DFT results

Ta at the Σ5 (310)[001] symmetric tilt grain boundary in bcc W, 1.26 solute atoms per nm² by RPBE (remark: the same calculation in r2SCAN missed its lab check) → lowest segregation energy E_seg,min with respect to the most stable solute site in bulk W (negative if bound) -0.12 eV